First-principles data

Within r²SCAN, SbO(PO4) [C2/c] is found to have a bulk modulus B of 101 GPa.